Compound, System, Theory, Remark, Shortest bond from adsorbate C to surface Ir [Å], C-H bond length within the adsorbate [Å], C-O bond length within the adsorbate [Å], O-H bond length within the adsorbate [Å]
adsorbed CH2OH on Ir(111) with preadsorbed O at 9.7 atoms/nm², simulation cell of 1.03 nm² in the surface plane, rev-vdW-DF2, "the layer rearranges into a higher form than its reference, and a lower one may exist; the search may have missed a lower arrangement of the layer", 2.19, 1.10, 1.38, 0.98